Simulation summary

LDA gives ordered PbS0.2Te0.4Se0.4 in Imm2, #44 (remark: doubtful: it includes the strain energy of another functional's geometry) a mixing enthalpy with respect to Immm Pb5SSe4 and Immm Pb5STe4 of 17.36 meV atom⁻¹.